Computed values

compound, space group, system, method, remark, result, lab value
NaLiCO3, C2/m, -, r2SCAN meta-GGA, doubtful: it includes the strain energy of another functional's geometry, Na2CO3–Li2CO3 mixing energy (C2/m endmembers as reference) 57.66 meV/atom, -
Pd2GeSi, Pmn21, -, PET-OMAD-S (machine-learned potential), -, modulus of rigidity (Hill average) 53.64 GPa; E_VRH 143.5 GPa, -
WNbTe4, "Cm, no. 8", "sheet, 4 layers", rev-vdW-DF2, -, calculated Eg 0.00 eV, -
Ge3C, "P-6m2, no. 187", "(11-20) face, 9.1 Å film", PBE+D3(BJ), -, ionisation energy 4.46 eV, -
Zr3Ge3N8, R-3m, "O substituting for N (next to 3 Ge and 1 Zr), 1 in 16", MACE-MPA-0 (machine-learned potential), -, substitution energy E_sub -2.95 eV, -
thallium bismuth sulfide, "R-3m, no. 166", "neutral antisite Bi on the Tl sublattice (Bi_Tl), under +1.5% of biaxial strain in the (0001) plane, 28-atom cell", RPBE, -, net μ_spin per cell 0.000 μ_B; largest local magnetic moment (spin contribution) 0.000 μ_B, -
ZrO2, P42/nmc, "(101) surface, 11.8 Å film", DFT (PBE), -, ionisation energy 6.76 eV, -
ZrTi3N4, R-3m, -, r2SCAN meta-GGA, -, calculated Eg 0.00 eV, -
Sc3InN4, Cmmm, -, SevenNet-l3i5 (machine-learned potential), -, bulk elastic modulus 182 GPa, -
RhAl2, "P4/mmm, no. 123", "neutral Rh self-interstitial (Rh_i), 24-atom cell", r2SCAN meta-GGA, -, displacement d_max of the most displaced host atom 0.111 Å, -
hafnium disulfide, -, sheet, DFT (PBE), -, ionisation energy 6.42 eV, -
Ir3Sc, -, "(111) film, about 9 Å thick, with Ti for the outermost Sc", DFT (PBEsol), -, "near-Fermi-level density of states (DOS, window half-width ≈ 0.2 eV) 1.156 states/eV per atom", -
SnPb3Ge4Si4, P1, -, PET-MAD-S 1.6 (machine-learned potential), -, modulus of rigidity (Hill average) 24.58 GPa; E_VRH 64.16 GPa; ω_max(Γ) of the simulation cell 458.3 cm⁻¹; SnGeSi–PbGeSi mixing energy (Ima2 endmembers as reference) 7.629 meV/atom; polycrystalline Poisson's ratio ν (Hill average) 0.305; polycrystalline P-wave velocity 3.839 km/s, -
VNb2WO8, "Pmmm, no. 47", -, DFT (PBE), -, formation energy per atom -2.33 eV per atom, -
Zn2MgO3, "R3, no. 146", "neutral O monovacancy (V_O) (site 1 of 4), 24-atom cell, from the pure elements", PBE+D3(BJ), doubtful: it includes the strain energy of another functional's geometry, ΔEf 4.10 eV, -
Zr2SSe2Te, "Pm, no. 6", "sheet, 1 layer", PBE+D3(BJ), -, work function Φ 5.00 eV, -
chalcopyrite silver gallium telluride, -, -, r2SCAN meta-GGA, -, CBM effective mass 0.08 m_0, -
Zn2Mg2Br3Cl5, "P1, no. 1", -, DFT-LDA, -, CBM effective mass 0.36 m_0, -
Al6AgAuLa2, "P4mm, no. 99", -, DFT (PBEsol), -, "near-Fermi-level density of states (DOS, window half-width ≈ 0.4 eV) 0.286 states/eV per atom", -
FeCo, "Cmmm, no. 65", "(100) face, 4.2 Å film", DFT (PBEsol), -, average distance from each atom to its closest neighbor 2.371 Å; film thickness (nucleus to nucleus) 2.695 Å; shortest interatomic distance 2.360 Å, -
CsCl-type ZnLa, "Pm-3m, no. 221", "Zr on the La site (Zr_La), 1 in 16", DFT (PBE), -, lattice constant a 3.735 Å; average bond length at the dopant site (8 nearest neighbors) 3.005 Å; relative change in volume per atom -2.200 %, -
Sb4SSe3Te2, "Cm, no. 8", "sheet, 1 layer", HSE06@PBE, -, calculated Eg 1.19 eV, -
TaZr2C2N, "I4/mmm, no. 139", "(001) face, 13.7 Å film", DFT (PBEsol), -, work function Φ 3.11 eV, -
K3Na2Cl5, Immm, -, DFT-LDA, -, CBM effective mass 0.41 m_0, -
TaSi2, I4/mmm, "(001) surface, 4.1 Å film", CHGNet 0.3.0 (machine-learned potential), -, E_surf 0.82 J m-2, -
titanium dioxide(B), "C2/m, no. 12", "(100) face, 17.3 Å film", DFT-LDA, -, average distance from each atom to its closest neighbor 1.830 Å; film thickness (nucleus to nucleus) 15.78 Å; shortest interatomic distance 1.724 Å, -
ordered WSe1.5Te0.5, "C2/m, no. 12", "sheet, 2 layers", GLLB-SC, -, calculated Eg (direct) 1.749 eV, -
ordered In1.5Al0.5O3, "R3, no. 146", "Zn on the Al site (Zn_Al), 1 in 4", DFT (PBE), -, substitution energy E_sub 5.68 eV, -
Al2NiCo, -, "(110) film, about 10 Å thick, with In for the outermost Al", DFT (PBEsol), -, "near-Fermi-level density of states (DOS, window half-width ≈ 0.2 eV) 0.531 states/eV per atom", -
mercury indium sulfide, "I4_1/amd, no. 141", -, DFT-LDA, -, calculated largest spacing between adjacent energy levels near the Fermi level 0.538 eV; calculated occupied-unoccupied gap 0.538 eV, "HgIn2S4 (spinel, Fd-3m): band gap 2.0 eV"
lacunar spinel GaMo4S8, "F-43m, no. 216", "(001) face, 14.5 Å film", AM05, doubtful, work function Φ 4.86 eV, -
TaFeLaKO6, "P4mm, no. 99", -, DFT (PBEsol), not the ground state, lattice constant a 3.920 Å; unit-cell parameter c 7.924 Å, -